Calculated properties

With DFT-PBEsol, we obtain for the band of the umbrella of CH3 bonded to Si (2 modes per cell) at the reacting site after the step O-H* + SiMe3(NC4H8) → O-SiMe2(NC4H8)* + CH4 on (101) surface of α-cristobalite SiO2 with 4.9 Q³ silanols/nm² (supercell cross-section 1.6 nm²) (remark: such values missed their lab check in r2SCAN+rVV10; the product may have lower forms) an intensity-weighted harmonic frequency ΣI_iω_i/ΣI_i of 1222 1/cm.